First-principles data

HSE06 hybrid DFT predicts that ZnSnF$_6$ (space group R$\bar{3}$) (under biaxial strain of +3% in the (0001) plane, other dimensions fixed) has a calculated band gap of 6.29 eV. DFT (PBEsol) predicts that Ag$_2$GeSe$_2$Te (space group Imm2) has a density of electronic states g(E) within roughly 0.2 eV on either side of the Fermi level of 0.099 states/eV per atom, a G$_{VRH}$ of 14.37 GPa, an E$_{VRH}$ of 39.58 GPa, a Poisson's ratio (Voigt–Reuss–Hill average) of 0.377, a polycrystalline longitudinal elastic wave velocity v$_l$ of 3.502 km s⁻¹ and an isotropic aggregate V$_S$ of 1.555 km s⁻¹. HSE06 hybrid DFT gives Zr$_4$TiNb$_3$Ge$_4$ (space group I$\bar{4}$2m) a density of electronic states g(E) within roughly 0.4 eV on either side of the Fermi level of 0.409 states/eV per atom. r2SCAN meta-GGA gives SrZnC$_2$N$_4$ (space group Cmcm) a m$_e$* of 1.04 mₑ.